Computed values

When SrW2O6 [C2/m] is calculated with r²SCAN+U (remark: the magnetic order is undecided), the total magnetic moment per atom is 0.22 μB per atom.

We ran DFT-r2SCAN on Zr₃Ru₂Pb₂ [I4/mmm, No. 139] (remark: the magnetic order is undecided) and found that its total magnetic moment per atom is 0.13 μB per atom.

When 1T-TaS₂ is calculated with r²SCAN+rVV10, the total magnetic moment per atom is 0.00 μB per atom.

We ran r²SCAN+rVV10 on Sr₂Au₃ [R-3m, No. 166] and found that its total magnetic moment per atom is 0.00 μB per atom.

When Hf₂PS₂ [P6₃/mmc, No. 194] is calculated with r²SCAN+rVV10, the total magnetic moment per atom is 0.00 μB per atom.

We ran r²SCAN+U on BaNiO2 [Cmcm] and found that its total magnetic moment per atom is 0.00 μB per atom.

When NiInSn [F-43m, No. 216] is calculated with DFT-r2SCAN, the total magnetic moment per atom is 0.00 μB per atom.

When Dy₄IrAl [F-43m, No. 216] is calculated with DFT-r2SCAN (remark: 4f moments left out), the total magnetic moment per atom is 0.00 μB per atom.